Simulation summary

La$_6$Te$_3$SeS$_2$ (C2/m), (010) facet, 6.4 Å thick film
functional: r2SCAN
electronic density of states near the Fermi level (within about 0.2 eV): 0.633 states/eV per atom

Fe-Cu-Al compound FeCu$_2$Al$_4$ (R$\bar{3}$m), (0001) facet, 6.6 Å thick film
functional: MS-B86bl
electronic density of states near the Fermi level (within about 0.2 eV): 0.353 states/eV per atom
degree of spin polarisation around E$_F$: 33.35 %
largest local spin magnetic moment μ$_{spin}$: 1.024 Bohr magnetons